DFT results

O on N's site next to interstitial H in BN [F-43m] (charge +1, spin 1/2, about C3v symmetry, nucleus: B with 4 N at 1.54 to 1.57 Å, 3.32 Å from the atom with the most spin, mean of 3 alike) was studied in PBEsol on HSE06 geometries (remark: this charge is never the stable one), where its a_iso(¹¹B) equals 15.2 MHz, its b(¹¹B) (A∥ = a + 2b) equals 1.96 MHz, its nuclear quadrupole coupling constant of ¹¹B equals -0.31 MHz and its Voronoi spin population of the atom equals 0.019 electrons.